Calculated properties

When Am₄CeN₅ in R3̄m, rhombohedral is calculated with r²SCAN, the D(EF) is 0.92 per eV per atom.
We ran r²SCAN on Sn₂Pt₃Pd₃ in Pmmm, orthorhombic and found that its D(EF) is 0.22 per eV per atom.
We ran r²SCAN on GaTi₄N₂ in Cmcm, orthorhombic and found that its D(EF) is 0.43 per eV per atom.
When AuSrBaSi₃ in Fmmm, orthorhombic is calculated with r²SCAN, the D(EF) is 0.13 per eV per atom.
We ran r²SCAN+rVV10 on Sc5AsTe5 in C2/m and found that its D(EF) is 0.43 per eV per atom.
When CoRh2Se2 in Ibam is calculated with r²SCAN, the D(EF) is 0.44 per eV per atom.
We ran r²SCAN on chalcopyrite InCuSe₂ in I4̄2d, tetragonal and found that its D(EF) is 0.002 per eV per atom.
We ran r²SCAN on Cr in Im-3m and found that its D(EF) is 0.10 per eV per atom.
We ran r²SCAN on rock-salt LaO in Fm-3m and found that its D(EF) is 0.52 per eV per atom.
When Cu₃AgSe₂ in C2/m, monoclinic is calculated with r²SCAN, the D(EF) is 0.028 per eV per atom.
We ran r²SCAN on Y₅NS₄ in I4/mmm, tetragonal and found that its D(EF) is 0.33 per eV per atom.
We ran r²SCAN on GaCu₂LaSi in P4/nmm, tetragonal and found that its D(EF) is 0.40 per eV per atom.
We ran r²SCAN+rVV10 on Nb₃CoTe₈ in P6̄m2, hexagonal and found that its D(EF) is 0.48 per eV per atom.
When Cu₂MgBaSi₂ in P3̄m1, trigonal is calculated with r²SCAN, the D(EF) is 0.48 per eV per atom.
We ran r²SCAN on Fe₄Ta in I4/m, tetragonal and found that its D(EF) is 0.58 per eV per atom.
When CdYb₂Ge₂ in P4/mbm, tetragonal is calculated with r²SCAN, the D(EF) is 0.83 per eV per atom.
When Mn₅V₃Ti₄ in Amm2, orthorhombic is calculated with r²SCAN, the D(EF) is 0.48 per eV per atom.
When Sn₅Ni₅NbZr₄ in R3m, rhombohedral is calculated with r²SCAN, the D(EF) is 0.28 per eV per atom.
We ran r²SCAN on TcGaSr₂O₆ in Fm3̄m, cubic and found that its D(EF) is 0.30 per eV per atom.
When HfPd14In in P4/mmm is calculated with r²SCAN, the D(EF) is 0.84 per eV per atom.
When NiLa₆Te₂ in P6̄2m, hexagonal is calculated with r²SCAN+rVV10, the D(EF) is 0.97 per eV per atom.
We ran r²SCAN on Pt₄FeNb in C2/m, monoclinic and found that its D(EF) is 0.55 per eV per atom.
We ran r²SCAN+rVV10 on La₆AsP₅ in C2/m, monoclinic and found that its D(EF) is 0.015 per eV per atom.
We ran r²SCAN on Ga₂In₂Ag in P4/mbm, tetragonal and found that its D(EF) is 0.39 per eV per atom.